1. low-density amorphous InGaZnO<sub>4</sub> (mass density 5.24 g/cm³) containing an H_i defect, site mean: HISS + transition-state theory with r2SCAN prefactors (remark: a learned potential made the glass; not checked against measurements) common logarithm of the proton jump frequency in s⁻¹ from one O to another over the lowest barrier, charge state +1, at 100 °C 3.5, common logarithm of the proton jump frequency in s⁻¹ from one O to another over the lowest barrier, charge state +1, at 250 °C 6.2, common logarithm of the proton jump frequency in s⁻¹ from one O to another over the lowest barrier, charge state +1, at 400 °C 7.7